r²SCAN gives CuC [Immm] (no spin) a V/N of 14.0 Å³/atom. HSE predicts that Cs3Ag3Bi2 [R-3m] has a calculated bandgap energy of 1.66 eV.